Simulation summary

diamond-cubic Ge, complex formed by an interstitial hydrogen atom and a substitutional silicon atom, at the measured lattice, charge 0, spin 1/2, about C3v symmetry, nucleus: Ge with 4 Ge at 2.43 to 2.45 Å, 6.65 Å from the atom with the most spin, mean of 3 alike by DFT-HSE06 (remark: this charge is never the stable one; probably depends on the cell's size) => N↑ − N↓ in the atom's Voronoi cell 0.012 electrons, PAW-sphere s spin population of the atom 0.003 electrons, integrated d spin density inside the atomic PAW sphere 0.001 electrons
baddeleyite-type HfO2, complex formed by a zirconium dopant on a hafnium site and a tungsten dopant on a hafnium site, charge +1, spin 1/2, about C1 symmetry, nucleus: Hf with 7 O at 2.03 to 2.24 Å, 3.3 Å from the atom with the most spin by DD-PBE0 on HSE06 geometries => N↑ − N↓ in the atom's Voronoi cell 0.001 electrons